Calculated properties

Calculations on Au at the Σ5 (210)[001] symmetric tilt grain boundary in bcc Mo (most stable site, one solute atom per 0.89 nm²) with r2SCAN yield a shortest Au-Mo distance from the solute of 2.88 Å, a Bader charge of the Au solute of -1.03 e and a Voronoi volume of the Au solute of 18.8 Å³.